With HSE06 on r²SCAN geometries, we obtain for a Zn atom (bonded to 4 O; 2.95 Å from the defect) at interstitial H (charge -1; as a hydroxyl; nearest metals In at 2.3 Å, Ga at 2.5 Å, In at 2.5 Å, Ga at 2.8 Å and Zn at 3.0 Å) in a-InGaZnO4 model prepared by cooling at 3 K/ps (remark: such values missed their lab check; a learned potential made the glass; metals trap two of the electrons, and in HSE06 such forms are almost never as stable as charge +1) a ⁶⁷Zn quadrupole coupling C_Q (eQV_zz/h) of 24.1 MHz.
Calculations on the (N_O + Cu_i) complex in low quartz (SiO2) (charge +1, spin 1/2, about C1 symmetry, nucleus: Cu with 1 N at 1.82 Å and 3 O at 1.93 to 2.31 Å, part of the defect and with the most spin) with DD-PBE0 on HSE06 geometries yield an integrated spin magnetization in the atom's Voronoi volume of 0.798 electrons.
With r²SCAN-D4//ωB97X-D3(BJ), we obtain for the gas-phase ion-pair formation e⁻ + MoCl3(PMe3)2 → MoCl2(PMe3)2⁺ + Cl⁻ + e⁻ (remark: not checked against measurements; a ground state's spin is unsure) a thermodynamic threshold (T = 0 K) of 5.92 eV.
Calculations on a freestanding anatase (I41/amd) TiO2 (001) slab with 6 cation layers ((2×2) cell, 1 NH3(ads)/57 Å² on each side) with one-shot HSE06 on r²SCAN+rVV10 orbitals and geometries (remark: this method missed its lab check; sensitive to the arrangement of H; the k-mesh can miss a band edge) yield an ionisation energy from the bulk band edge (mean of both faces) of 8.80 eV.
Calculations on the Al(CH3)3Cl* + NiCl* → Al(CH3)2Cl* + Ni(CH3)Cl* step on the (110) surface of NiAl with mixed Al/Ni termination with RPBE//rev-vdW-DF2 (remark: this method puts whole depositions too far uphill) yield a Δ_rE for separately adsorbed species of -0.67 eV.
Calculations on the surface reaction CH3CH(CH3)OH_ads → CH3CH(CH2)OH_ads + H_ads on single-crystal Co(0001) with r²SCAN+rVV10//rev-vdW-DF2 (remark: not checked against measurements) yield a Δ_rE for separately adsorbed species of 0.01 eV.
With BEEF-vdW on rev-vdW-DF2 geometries, we obtain for an ordered monolayer of the carboxylic acid C5H10O2 (R-COOH → RCOO* + H*, R = butyl, H* on a surface anion) on pristine m-HfO2(-111) (4.58 molecules/nm², 2 per cell) (remark: not checked against measurements) an energy of reaction per attached molecule starting from the unfunctionalised substrate and the gas (negative if downhill) of -1.82 eV.
Calculations on a rutile TiO2 supercell (8 formula units) containing 1 oxygen vacancy and 2 Ga substituting for Ti (coherent (110) epitaxy on IrO2, most stable of the configurations tested, P1, ideal rutile setting with a ≤ b, single-domain state at 0 K, strain held fixed) with DFT-LDA (remark: the same calculation in r2SCAN+rVV10 missed its lab check; for one orientation of the dopants; the cell is polar, so this may be a frozen ferroelectric's response; undoped rutile TiO2 comes out much too soft) yield an avg. static dielectric constant κ of 75.2, a static out-of-plane permittivity of 72.4, a static κ along the a axis of 51.2, an ε_b(0) of 69.3 and a static permittivity parallel to the c axis of 105.